Computed values

Compound, Space group, Theory, Result
Sr2Ca3As4, P21/c, r²SCAN+rVV10, "rms displacement at 298 K (As, a) 0.104 Å; rms displacement at 298 K (As, b) 0.096 Å; rms displacement at 298 K (As, c) 0.096 Å"
Zn2Ga2O5, R3m, r²SCAN, "rms displacement at 298 K (Zn, c) 0.074 Å; rms displacement at 298 K (Zn, perpendicular to c) 0.082 Å; rms displacement at 298 K (Ga, c) 0.077 Å; rms displacement at 298 K (Ga, perpendicular to c) 0.068 Å; rms displacement at 298 K (O, c) 0.075 Å; rms displacement at 298 K (O, perpendicular to c) 0.079 Å"
ThSnI6, P-31c, r²SCAN+rVV10, "rms displacement at 298 K (Th, c) 0.131 Å; rms displacement at 298 K (Th, perpendicular to c) 0.135 Å; rms displacement at 298 K (Sn, c) 0.162 Å; rms displacement at 298 K (Sn, perpendicular to c) 0.163 Å; rms displacement at 298 K (I, c) 0.188 Å; rms displacement at 298 K (I, perpendicular to c) 0.173 Å"
NbP4O12, C2/c, r²SCAN, "rms displacement at 298 K (O, a) 0.113 Å; rms displacement at 298 K (O, b) 0.113 Å; rms displacement at 298 K (O, c) 0.117 Å"